Simulation summary

With r²SCAN+U, we obtain for Na2MoReO6 (P21/c) an occupation n_4d per Mo atom of 3.9, an occupied Mo 4d band centre relative to the VBM of -3.77 eV, an occupation n_5d per Re atom of 4.0, an occupied Re 5d band centre relative to the VBM of -6.37 eV, an occupation n_2p per O atom of 4.9 and an occupied O 2p band centre relative to the VBM of -4.43 eV.
Calculations on C₂₆H₃₄Cl₄NOPPd (P1) with DFT-HSE06 yield a calculated lowest direct bandgap of 3.67 eV and a calculated electronic band gap Eg with SOC included of 3.62 eV.
With DFT-r2SCAN, we obtain for ordered Ba₀.₈Sr₀.₂O (I4/m) an effective mass of holes in the a–b plane of 6.4 m_e and an effective mass of holes in the c direction of 0.39 m_e.
With DFT-r2SCAN, we obtain for KBe₂F₅ (C2) an electron effective mass me* at 4° from c of 0.61 m_e and an electron effective mass perpendicular to that direction of 0.63 m_e.
With DFT-r2SCAN, we obtain for CsK2NbO4 (I-42m) an occupation n_5p per Cs atom of 5.9, an occupied Cs 5p band centre relative to the VBM of -6.84 eV, an occupation n_3p per K atom of 6.0, an occupied K 3p band centre relative to the VBM of -11.47 eV, an occupation n_4d per Nb atom of 2.8 and an occupied Nb 4d band centre relative to the VBM of -2.07 eV.
With DFT-r2SCAN, we obtain for VRu₂Rh₈ (C2/m) a mean atoms-in-molecules (AIM) basin volume for V of 9.0 Å^3, a mean atoms-in-molecules (AIM) basin volume for Ru of 13.5 Å^3 and a mean atoms-in-molecules (AIM) basin volume for Rh of 14.2 Å^3.
With GW (G₀W₀@r²SCAN), we obtain for AgPdZr₂F₁₁ (C2/m) a calculated lowest direct bandgap of 4.82 eV, a quasiparticle weight at the valence band maximum of 0.77 and a quasiparticle renormalization factor Z at the CBM of 0.75.
Calculations on Sc₄InC₂S (P-6m2) with DFT-r2SCAN yield an incompressibility of 105 GPa.
With DFT-r2SCAN, we obtain for ThMgSi₂ (I4₁/amd) an energy width ΔE of the hyperbolic window of 0.00 eV and an average interband contribution to Im(ε) in the 800–2500 nm range of 47.
With DFT-r2SCAN, we obtain for Y2Ni3P4 (P-4m2) an EFG Vzz (Y) of 1.29 ×10²¹ V/m² and a (Vxx − Vyy)/Vzz at the Y site of 0.16.
With r²SCAN+rVV10, we obtain for C5H4N2O5Pb (P21/c) a Pugh's ratio B/G of 1.98, a longitudinal sound velocity vL of 3.47 km/s, a transverse sound velocity of 1.91 km/s, an average speed of sound of 2.13 km/s, a Debye temperature θD of 289 K and a minimum phonon thermal conductivity of 0.84 W/(m K).
Calculations on TlSc3(BO3)4 (R32) with DFT-r2SCAN yield an occupation n_2p per B atom of 1.0, an occupied B 2p band centre relative to the VBM of -4.31 eV, an occupation n_2p per O atom of 4.9 and an occupied O 2p band centre relative to the VBM of -2.65 eV.
Calculations on TaNiRhPd (Pmmm) with DFT-r2SCAN yield a magnitude of CQ(Pd) of 103 MHz and a position of the highest-frequency peak in the palladium NQR spectrum of 27.4 MHz.
Calculations on Ca₂Os₂O₇ (C2) with DFT-r2SCAN yield an elastic constant C44 of 87.0 GPa, an elastic constant C55 of 88.1 GPa, an elastic constant C66 of 93.0 GPa, an elastic constant C15 of -21.2 GPa, an elastic constant C25 of 13.1 GPa and an elastic constant C35 of -9.9 GPa.
With DFT-r2SCAN, we obtain for LiPtF₆ (R-3) an EFG Vzz (Li) of -0.02 ×10²¹ V/m², an EFG Vzz (F) of 21.8 ×10²¹ V/m² and a (Vxx − Vyy)/Vzz at the F site of 0.19.
Calculations on WO(P₂O₇) (Pnma) with r²SCAN+rVV10 yield a band gap pressure coefficient of 38.9 meV/GPa, a calculated bandgap volume deformation potential αV of -2.14 eV, a calculated volume deformation potential of the minimum direct band gap of -2.14 eV and a hydrostatic bulk modulus of 54.9 GPa.